Ga5NpRu6 (Cmmm, orthorhombic)
functional: r2SCAN
E_f: -0.4 eV per atom

NaCuSn3 (I4mm)
functional: r2SCAN
E_f: -0.1 eV per atom

C16CrLu7Nb8 (P-1, triclinic), treated as non-magnetic
functional: r2SCAN
E_f: -0.6 eV per atom

Ca7CuO48Pd8Te8 (P-1, triclinic)
functional: r2SCANh
E_f: -1.4 eV per atom

antiperovskite La3AlN (Pm-3m)
functional: r2SCAN
E_f: -0.9 eV per atom

AuI4Li (P21/c, monoclinic)
functional: r2SCAN+rVV10
E_f: -0.5 eV per atom

Hf3MoZn2 (Fd-3m, cubic)
functional: r2SCAN
E_f: 0.0 eV per atom

IrLi12Pa3Se16 (P1, triclinic)
functional: r2SCAN
E_f: -1.3 eV per atom

GeTh (Fm-3m, cubic)
functional: r2SCAN
E_f: -0.9 eV per atom

Al2Rh3Zn (P4/mmm, tetragonal)
functional: r2SCAN
E_f: -1.0 eV per atom

Li4Ni3O16Sb2Sn3 (Cm, monoclinic)
functional: r2SCAN+U
E_f: -1.8 eV per atom

Ni7Ta (P-6m2, hexagonal)
functional: r2SCAN
E_f: -0.1 eV per atom

GeNV2 (P63/mmc, hexagonal)
functional: r2SCAN
E_f: -0.8 eV per atom

Pb4Se5Tl (I4/mmm, tetragonal)
functional: r2SCAN+rVV10
E_f: -0.6 eV per atom

Ba2Hf2O32Ta13 (R-3, rhombohedral), treated as non-magnetic
functional: r2SCAN
E_f: -3.1 eV per atom

Cr5W3 (Amm2, orthorhombic)
functional: PBEsol
E_f: 0.1 eV per atom

CuMg7O32Sc16 (P-43m, cubic)
functional: r2SCAN0
E_f: -3.5 eV per atom

Cu2HgSe3 (R3m, rhombohedral)
functional: r2SCAN+rVV10
E_f: -0.1 eV per atom

O32PdZr15 (P1, triclinic)
functional: r2SCAN
E_f: -3.5 eV per atom

InMg2O6Ta (R3, rhombohedral)
functional: r2SCAN
E_f: -2.8 eV per atom

Bi12AlO20 (I23)
functional: r2SCAN
E_f: -1.4 eV per atom

C3Nb2V2 (C2/m, monoclinic)
functional: r2SCAN
E_f: -0.7 eV per atom

AuBi2Rb (P2/m, monoclinic)
functional: r2SCAN+rVV10
E_f: -0.3 eV per atom

CuOY3 (Cmcm, orthorhombic)
functional: r2SCAN
E_f: -1.3 eV per atom

NbO(PO4) (niobyl phosphate) (P4/nmm, tetragonal)
functional: HSE06
E_f: -2.6 eV per atom

MgN4Ti3 (Pm-3m, cubic)
functional: r2SCAN+rVV10
E_f: -1.8 eV per atom

Be2CuGaS4 (I-4, tetragonal)
functional: HSE06
E_f: -0.9 eV per atom

O20Sn7Ti3 (Cmmm, orthorhombic)
functional: HSE06
E_f: -2.1 eV per atom

Gd3Ga2 (P4/mbm)
functional: r2SCAN
E_f: -0.6 eV per atom

Al2AuTb (Cmcm, orthorhombic)
functional: r2SCAN
E_f: -0.7 eV per atom

O2Sn3Sr9 (P-3m1, trigonal)
functional: r2SCAN+rVV10
E_f: -1.4 eV per atom

Hg6Tl (R-3, rhombohedral)
functional: r2SCAN+rVV10
E_f: 0.0 eV per atom